DFT results

Q: What does PBEsol give for a neutral chlorine vacancy (site 2 of 2) in tetragonal Cs2TaOCl5 (I4mm) (36-atom host supercell, chemical potentials taken from the elemental phases)?
A: The formation energy E_f is 2.8 eV.

Q: What does BEEF-vdW give for hexagonal W2Ir3Co3 (P-6m2)?
A: The near-Fermi-level density of states (DOS, window half-width ≈ 0.4 eV) is 0.716 states/eV per atom, the spin polarization P close to the Fermi level is 1.61 % and the largest local magnetic moment (spin contribution) is 0.661 μ_B.

Q: What does r2SCAN give for rhombohedral CoRh3As4S4 (R3)?
A: The harmonic average of the effective mass of holes over crystal directions is 0.456 m₀, the median of the energy distribution of optical transitions is 3.309 eV and the mixing energy relative to RhAsS and CoAsS in the P213 structure is 9.975 meV atom⁻¹.

Task: estimate the r²SCAN+D3(BJ)-ATM result for a (0 0 1)-oriented surface of tetragonal VNbO4 (I4_1/a) (film 10.1 angstroms in thickness).
Answer: total magnetic moment per atom 0.3 μ_B/atom

Q: What does PBEsol give for a magnesium substitutional on indium in rhombohedral La3RuIn (R3c) (1 in every 6 substituted)?
A: The near-Fermi-level density of states (DOS, window half-width ≈ 0.4 eV) is 0.887 states/eV per atom.

Task: estimate the r2SCAN result for Cr3Au5 (Cmmm) (remark: not the ground state).
Answer: total magnetic moment per atom 1.6 μ_B/atom

Q: What does HSE06 give for neutral aluminum on the phosphorus site (site 2 of 4) in orthorhombic Ga5AlP6 (Pmm2) (24 atoms per supercell) (remark: doubtful: the moment doesn't fit the electron count, so bands are partly filled on this k-mesh)?
A: The computed largest E_g near the Fermi energy is 0.280 eV, the computed energy gap between occupied and unoccupied states is 0.000 eV, the total magnetic moment per cell is 1.5 μ_B and the largest local magnetic moment (spin contribution) is 0.124 μ_B.

Task: estimate the PBEsol+DMFT result for InCoTiS3 (P21/m).
Answer: largest persistent d-electron local moment in the paramagnet 0.697 μ_B and instantaneous d-shell moment (maximum over sites) 1.552 μ_B

Q: What does PBEsol give for Cs2CuBrCl6 (I4/mmm)?
A: The formation energy is -1.1 eV/atom.

Task: estimate the PBEsol result for a (11-20)-oriented surface of trigonal RhCo3Ni2 (P3m1) (film 3.8 angstroms in thickness).
Answer: near-Fermi-level density of states (DOS, window half-width ≈ 0.2 eV) 1.460 states/eV per atom, spin polarization P close to the Fermi level -59.32 % and largest local magnetic moment (spin contribution) 1.994 μ_B

Q: What does PBEsol give for a (11-20)-oriented surface of trigonal MgBeZnTe3 (P3m1) (film 4.2 angstroms in thickness)?
A: The electron affinity χ is 3.6 eV.

Task: estimate the HSE06 result for a (0 1 0)-oriented surface of monoclinic Zr2FeSi2 (C2/m) (film 7.7 angstroms in thickness) (remark: doubtful: it includes the strain energy of another functional's geometry).
Answer: γ_surf 1.8 J/m²